Simulation summary

| Formula | Space group | Functional | Distance to the next valence band [eV] |
|---|---|---|---|
| K2Ca2WO6 | C2/m, monoclinic | DFT (r2SCAN) | 0.20 |
| SrDyAl3O7 | Cmm2, orthorhombic | DFT (r2SCAN) | 0.03 |